V_O defect in the interface region of a-HfO2 on a-SiO2, 0.6 Å into the amorphous HfO2 from interface 2, total charge +2, reaction: H in the O vacancy + H on a nearby anion → the vacancy + H2 / HISS + transition-state theory with a kT/h prefactor (remark: one path at one site in one model; may include a change elsewhere in the stack; the reactants have a lower arrangement; not checked against measurements) / log10(k_forward [s⁻¹]), ZPE included, at 125 °C: -3.9 / log10(k_forward [s⁻¹]), ZPE included, at 400 °C: 3.2
F-terminated monoclinic HfO2(001) (7.6 bridging F/nm²), reacted trisilylamine (split into H6NSi2 (on Hf) and SiH3 (on O)), coverage = 0.95/nm2 / r²SCAN on r²SCAN+rVV10 geometries (remark: one of several forms of this termination; the surface is metastable, as it has a lower form; other products may be lower) / ΔE_vac relative to the adsorbate-free surface: -0.36 eV
ZB AlN:Ca (Ca on 12.5% of cation sites, compensating V_N on 4.17% of N sites), zero stress, one Al42Ca6N46 special quasirandom structure (SQS) / r2SCAN meta-GGA (remark: not checked against measurements) / unit-cell dimension a: 4.473 Å
H at an interstitial site in amorphous Sn-Zn oxide (Sn:Zn = 1:1 at. ratio), 155-atom model no. 2, E_F = E_CBM, chemical potential from ½H2 / HSE06 (relaxed in HSE06) (remark: a learned potential made the glass; not checked against measurements) / formation energy at the most stable site in charge state +1: -1.24 eV
aqueous Ga-As scission with OH⁻ as the etching species (GaCl2(H2O)-AsH2 cluster for GaAs), +3 explicit H2O, [etchant] = 1 mol/L, alternative to the lowest-barrier path, hydrolytic / LC-ωPBE-D3(BJ)/SMD//B3LYP-D4 (remark: this method missed its lab check; the metal has fewer neighbors than in many solids, so may react far more easily than its film; the metal may hold too few waters; ωB97M-V's barriers on metals are below measured ones) / Gibbs free energy barrier at 25 °C (largest rise from the reactants or any preceding minimum): 103.3 kJ mol⁻¹
water-induced Si–Si bond scission in the SiF3-SiH2SiH3 cluster model of silicon in aqueous solution, +3 explicit H2O, pure H2O, associative / ωB97M-V/C-PCM//B3LYP-D4 (remark: this method missed its lab check) / Gibbs free energy barrier at 25 °C (largest rise from the reactants or any preceding minimum): 101.6 kJ mol⁻¹ / per-bond log10 TST rate (rate in s⁻¹) in water alone at T = 25 °C: -5.0
cubic NiSi2 (space group Fm-3m, No. 225), vacancy-mediated tungsten diffusion, replacing nickel, with a nickel-site vacancy as its partner / r2SCAN meta-GGA / net atomic charge of W from Bader analysis, lowest-energy state: -0.29 e / W magnetic moment in the lowest-energy configuration: 0 Bohr magnetons / ΔV_rel (ground state): 2.9 Å3 / minimum W-Si distance in the ground state: 2.43 Å
zinc blende SiGe, silver at the silicon position (Ag_Si), an ordered alloy, charge 0, spin 1/2, about Cs symmetry, nucleus: Si with 4 Ge at 2.38 to 2.40 Å, 4.67 Å from the atom with the most spin, mean of 2 alike / HSE06 hybrid DFT (remark: not the lowest state that a search found; not HSE06's ground state; may be spin-contaminated; sensitive to the k-mesh; rough, as it's sensitive to the k-mesh; the isotropic part lacks core polarization) / ²⁹Si A-tensor principal component of least magnitude: -7.15 MHz / intermediate-magnitude principal value of the ²⁹Si hyperfine tensor: -8.27 MHz / silicon-29 hyperfine interaction along the principal axis of strongest coupling: -19.6 MHz
cubic ScAl (space group Pm-3m, No. 221), cobalt at the scandium position (Co_Sc), rich limits from the elemental reference phases or the onset of spontaneous vacancy formation, neglecting secondary compound phases / optB86b-vdW on r²SCAN geometries (remark: not checked against measurements; may not be converged with the cell's size) / heat of solution of bulk cobalt at the Sc-rich limit: 0.86 eV / heat of solution of bulk cobalt at the Al-rich limit: -0.09 eV
Cl-terminated Ge(111) (one Cl per top Ge) with 1.6 O per nm² adsorbed, reaction 1/2 O2(g) → O(surface), 1.25 nm² surface cell / r²SCAN+rVV10 (remark: this method missed its lab check on metals; a rebuilt layer, which a real surface needn't reach) / mean energy change of the reaction on going from zero to this coverage: -1.89 eV / average ΔE of reaction over the coverage range from 0.8 per nm² to the present coverage: -2.20 eV
O vacancy in the near-interface region of the SiO2/4H-SiC stack with polar interfaces, model 3, depth 3.2 Å in a-SiO2 from interface 1, on Si-face 4H-SiC (0001), site with 2 Si bonds / TASK (remark: one site in one model; one charge is only metastable; the same calculation in HSE06 missed its lab check) / (+2/0) charge transition level above the VBM of 4H-SiC: -0.49 eV / (+1/0) charge transition level above the VBM of 4H-SiC: -1.32 eV / (0/-1) charge transition level above the VBM of 4H-SiC: 5.79 eV / (0/-2) charge transition level above the VBM of 4H-SiC: 4.65 eV / (-1/-2) charge transition level above the VBM of 4H-SiC: 3.51 eV
Al(CH3CH(CH2)CH3)2(iPr-amd) adsorbed on Al-terminated NiAl(100), iPr-amd: N,N'-diisopropylacetamidinate / RPBE//rev-vdW-DF2 (remark: the same calculation in rev-vdW-DF2 missed its lab check) / E_ad (negative = bound): 1.07 eV / formation energy relative to Al(s), CH4(g), NH3(g) and H2(g): 14.88 eV
α-cristobalite SiO2(101) with a single-silanol density of 4.9 nm⁻², band of the Si-O stretch of OH bonded to Si (mixed with the motion of the slab's own bonds; one mode per cell) at the reacting site before the step O-HfCl3* + MeOH → O-HfCl2(OMe)* + HCl (earlier: HfCl4 binds at O-H and loses Cl as HCl), cell area 1.6 nm² / DFT (PBEsol) (remark: not checked against measurements) / IR intensity per cell with the field normal to the surface: 2.5 km/mol
gas-phase ligand exchange between WOCl4 and Ga(CH3)3 to form WO(CH3)Cl3 and Ga(CH3)2Cl / ωB97M-V//ωB97X-D3(BJ) (remark: not checked against measurements) / reaction enthalpy ΔH_r (298 K): -53.7 kJ mol⁻¹ / reaction Gibbs energy Δ_rG at 100 °C and 1 bar: -58.1 kJ mol⁻¹ / reaction Gibbs energy Δ_rG at 200 °C and 1 bar: -59.7 kJ mol⁻¹ / reaction Gibbs energy Δ_rG at 300 °C and 1 bar: -61.3 kJ mol⁻¹ / reaction Gibbs energy Δ_rG at 400 °C and 1 bar: -62.9 kJ mol⁻¹
wurtzite AlN, sodium at the aluminum position (Na_Al), charge -1, spin 1/2, about Cs symmetry, nucleus: Al with 4 N at 1.87 to 1.88 Å, 1.88 Å from the atom with the most spin, mean of 2 alike / DD-PBE0 on HSE06 geometries (remark: the isotropic part lacks core polarization) / isotropic hyperfine parameter a for ²⁷Al: -28.5 MHz / ²⁷Al dipolar hyperfine coupling b (A_∥ = a_iso + 2b): 1.00 MHz
Hf0.5Zr0.5O2 + 6.25 at.% K (cation basis), orthorhombic Pbca, antipolar, with 4.69% of O sites empty to balance the dopant charge, zero stress, one Hf15Zr15K2O61 special quasirandom structure (SQS) / DFT-LDA (remark: not checked against measurements) / shortest lattice parameter of the pseudocubic cell: 4.953 Å / intermediate axis length of the pseudocubic unit cell: 5.078 Å / longest edge of the pseudocubic cell: 5.210 Å
aqueous cleavage of the Ti-N bond of Ti(OOH)(OH)2-NHTi(OH)3 (a cluster model of titanium nitride in peroxide) by water, 3 extra explicit H2O, pure water, hydrolysis reaction / r²SCAN-D4/SMD//B3LYP-D4 (remark: this method missed its lab check; the metal has fewer neighbors than in many solids, so may react far more easily than its film; the metal may hold too few waters; ωB97M-V's barriers on metals are below measured ones; forms with a further bridge, which can be much lower, were left out) / Gibbs free energy barrier at 25 °C (largest rise from the reactants or any preceding minimum): 15.7 kJ mol⁻¹ / per-bond log10 TST rate (rate in s⁻¹) in water alone at T = 25 °C: 10.0
vacuum-separated ZrO2 (111) slab containing 6 cation layers and constructed from the monoclinic structure (space group P21/c), lanthanum doping in the outermost cation plane, 2 La in place of Zr plus 1 O vacancy per 49 Å², bare surfaces / PBEsol on r²SCAN+rVV10 geometries (remark: not checked against measurements) / energy to incorporate lanthanum from hexagonal La2O3 while expelling monoclinic ZrO2: -0.692 eV per La / change in vacuum-level offset upon doping (face nearer the dopants minus far face): -0.52 eV
Ga3AlP4 (space group P-43m), B on P's site, an ordered alloy, with the pure elements as reservoirs / HSE06 hybrid DFT (remark: not converged with the cell's size; not checked against measurements) / E_form at the VBM (q = 0): 4.33 eV
clean W(110), ordered monolayer of the carboxylic acid C7HF5O2 (R-COOH → RCOO* + ½ H2, R = pentafluorophenyl) / optB88-vdW on rev-vdW-DF2 geometries (remark: this kind of calculation missed its lab check; at one density or more, a carboxylate has bent over, and binds through its carbon too) / most stable coverage by energy per molecule (among 2.83, 3.54 and 4.04): 4.04 molecules/nm²
amorphous Ga-Zn mixed oxide with a molar Ga-to-Zn ratio of 1:1, O atom (bonded to 4 Zn; 3.28 Å from the defect) at an O vacancy holding one H (charge +1; as H on metal; the missing O was bonded to 1 Ga and 3 Zn; nearest metals Ga at 1.9 Å, Zn at 2.1 Å, Zn at 2.7 Å, Ga at 2.8 Å and Zn at 3.1 Å) / r2SCAN meta-GGA (remark: such values missed their lab check; a learned potential made the glass) / ¹⁷O quadrupole coupling constant (C_Q): -2.16 MHz / quadrupolar asymmetry: 0.55
rutile TiO2 (space group P42/mnm), Ga on Ti's site next to Ga on Ti's site, charge -1, spin 1/2, about C2 symmetry, nucleus: Ga with 6 O at 1.93 to 2.04 Å, part of the defect, 2.04 Å from the atom with the most spin, mean of 2 alike / HSE06 hybrid DFT (remark: this charge is never the stable one) / ⁶⁹Ga quadrupole coupling constant: -11.0 MHz / η_EFG: 0.03 / atomic spin population (Voronoi partitioning): -0.006 electrons / s-orbital spin population in the atom's PAW sphere: -0.003 electrons / spin-up minus spin-down p occupation in the atom's PAW sphere: -0.006 electrons
interstitial hydrogen near the interface between Al2O3 and Ge(001), 0.5 Å into the amorphous Al2O3 from interface 2, the lower (001) face of Ge against Al2O3, bonded to 1 O at charge +1, bonded to 1 O at charge -1 / TASK (remark: one site in one model; one charge is only metastable; the H stays a proton, with its electrons on the stack's own atoms; not converged with the cell's size; the same calculation in HSE06 missed its lab check) / thermodynamic charge-state transition energy (0/-1) from the top of the germanium valence band: -0.19 eV
AlH3(N(CH3)3) adsorbed on Mo(110) precovered with 2.3 acac per nm², 1.75 nm² cell, acac: acetylacetonate / optB88-vdW//rev-vdW-DF2 (remark: the same calculation in rev-vdW-DF2 missed its lab check on clean surfaces; it may split as it lands; the layer has a lower arrangement that the search missed) / E_ad (negative = bound): -2.69 eV